Within r2SCAN meta-GGA, the (001) face of La3BiO7 [Cmcm, orthorhombic] (outermost layer 2 O, subsurface LaBi, from the bulk band edges) is found to have an ionization potential of 5.87 eV. Within HSE06 hybrid DFT, the (001) surface of CaP4O11 [P21/c] (ending in half a plane of O over half a plane of O and 2 O, from the bulk band edges) is found to have an ionization potential of 9.79 eV. The (102) face of defect chalcopyrite manganese thiogallate (outermost layer MnGa2S4, subsurface MnGa2S4, from the bulk band edges) was studied in HSE06 hybrid DFT, where its ionization potential equals 7.16 eV. The (10-14) face of SrCo(SeO4)2 [R-3, rhombohedral] (outermost layer O, subsurface O and O, from the bulk band edges) was studied in r2SCAN+U, where its ionization potential equals 7.46 eV. Within HSE06 hybrid DFT, the (311) face of Ca2BiO4 [Fd-3m, cubic] (outermost layer O (out of 4 O), subsurface a half layer of Ca, 3 O (out of 4 O) and Bi, from the bulk band edges) is found to have an ionization potential of 4.85 eV. Within r2SCAN meta-GGA, the (001) face of Lu2O2(O2) [C2/m, monoclinic] (outermost layer O, subsurface Lu, from the bulk band edges) is found to have an ionization potential of 5.84 eV. The (001) face of tetragonal niobyl phosphate (outermost layer O (out of NbO), subsurface Nb (out of NbO) and 4 O, from the bulk band edges) was studied in r2SCAN meta-GGA, where its ionization potential equals 9.31 eV. Within r2SCAN meta-GGA, the (010) face of IrSbP [P21/c, monoclinic] (outermost layer P, subsurface Sb, from the bulk band edges) is found to have an ionization potential of 5.48 eV. The (100) face of chromous chloride (CrCl2) [Pnnm, orthorhombic] (outermost layer Cl, subsurface Cr, from the bulk band edges) was studied in HSE06 hybrid DFT, where its ionization potential equals 7.24 eV. Within r2SCAN meta-GGA, the (001) face of SmEr3S6 [P21/m, monoclinic] (outermost layer S, subsurface Er, from the bulk band edges) (remark: 4f levels left out) is found to have an ionization potential of 5.20 eV. The (120) face of wurtzstannite Cu2HgGeS4 (outermost layer Ge, subsurface CuS, from the bulk band edges) was studied in r2SCAN meta-GGA, where its ionization potential equals 5.24 eV. The (111) face of Ag2CdSiTeS3 [Cm, monoclinic] (outermost layer S, subsurface Si, from the bulk band edges) was studied in r2SCAN meta-GGA, where its ionization potential equals 5.42 eV. Within HSE06 hybrid DFT, the (110) face of alpha-PbO2-type magnesium fluoride (outermost layer F, subsurface Mg, from the bulk band edges) is found to have an ionization potential of 10.29 eV. Within r2SCAN+U, the (110) face of barium iron tantalate (Ba2FeTaO6) [Fm-3m, cubic] (outermost layer a half layer of O, subsurface Ba2FeTaO2, from the bulk band edges) is found to have an ionization potential of 6.43 eV. The (110) surface of Cu2MnSiSe4 [Pmn21] (ending in MnSe over CuSe, from the bulk band edges) was studied in HSE06 hybrid DFT, where its ionization potential equals 5.72 eV. Within HSE06 hybrid DFT, the (001) face of Bi3SbSe3 [P21/m, monoclinic] (outermost layer BiSe2, subsurface 2 Bi, from the bulk band edges) is found to have an ionization potential of 5.14 eV. The (10-1) face of X2-erbium monosilicate (outermost layer O, subsurface O and Er, from the bulk band edges) was studied in HSE06 hybrid DFT (remark: 4f levels left out), where its ionization potential equals 8.26 eV. Within HSE06 hybrid DFT, the (001) face of Ag2MgGeO4 [I-4, tetragonal] (outermost layer a half layer of AgMg, subsurface 2 O, from the bulk band edges) is found to have an ionization potential of 7.12 eV. Within HSE06 hybrid DFT, the (40-1) surface of C4H5LiO2 [C2/c] (ending in H (out of H2C) over HC (out of H2C) and LiH2C2O, from the bulk band edges) is found to have an ionization potential of 6.89 eV. The (001) face of ordered CuGa0.75Al0.25Se2 [P1, triclinic] (outermost layer Se, subsurface Ga, Se and Al, from the bulk band edges) was studied in r2SCAN meta-GGA, where its ionization potential equals 5.18 eV. Within r2SCAN+rVV10, the (001) face of C20H24N2O14Rb2 [P-1, triclinic] (outermost layer H, subsurface HO2, from the bulk band edges) is found to have an ionization potential of 5.96 eV. Within HSE06 hybrid DFT, the (010) surface of AgC2N3 [Pnma] (ending in AgC2N3 over AgC2N3, from the bulk band edges) is found to have an ionization potential of 6.89 eV. Within r2SCAN meta-GGA, the (001) face of lutetium pyrosilicate (Lu2Si2O7) [P21/c, monoclinic] (outermost layer a half layer of O, subsurface Si, O, Lu, O, O, O, Lu, O, Si and 2 O, from the bulk band edges) is found to have an ionization potential of 7.57 eV. The (101) face of YMnAlO5 [Pbam, orthorhombic] (outermost layer a half layer of O, subsurface a half layer of Al, a half layer of Al, YO4, a half layer of O and 2 Mn, from the bulk band edges) was studied in HSE06 hybrid DFT, where its ionization potential equals 7.59 eV. Within HSE06 hybrid DFT, the (001) face of YWN3 [C2/c, monoclinic] (outermost layer N, subsurface 2 N, from the bulk band edges) is found to have an ionization potential of 6.61 eV. The (01-15) face of LuCuO2 [R-3m, rhombohedral] (outermost layer a half layer of Cu, subsurface LuO2, from the bulk band edges) was studied in HSE06 hybrid DFT, where its ionization potential equals 5.20 eV. Within HSE06 hybrid DFT, the (0001) face of RbScO2 [R-3m, rhombohedral] (outermost layer a half layer of Rb, subsurface O, from the bulk band edges) (remark: The ionisation energy lies outside the usual range, so it may be wrong) is found to have an ionization potential of 1.79 eV. Within r2SCAN meta-GGA, the (101) face of Zr3SiO8 [I-42m, tetragonal] (outermost layer O, subsurface Zr and O, from the bulk band edges) is found to have an ionization potential of 6.47 eV. Within r2SCAN meta-GGA, the (112) face of Ag2BeSiS4 [I-4, tetragonal] (outermost layer a half layer of S, subsurface Ag2BeSi, from the bulk band edges) is found to have an ionization potential of 6.02 eV. Within r2SCAN meta-GGA, the (11-20) face of barium hexafluorogermanate (BaGeF6) [R-3m, rhombohedral] (outermost layer 2 F, subsurface BaGeF2, from the bulk band edges) is found to have an ionization potential of 9.56 eV. The (100) face of CaMoO3 [P21/c, monoclinic] (outermost layer O, subsurface Mo and O, from the bulk band edges) was studied in HSE06 hybrid DFT, where its ionization potential equals 4.23 eV. The (001) face of ordered BaTe0.5Se2.5 [Cm, monoclinic] (outermost layer Se, subsurface Ba, from the bulk band edges) was studied in HSE06 hybrid DFT, where its ionization potential equals 4.62 eV.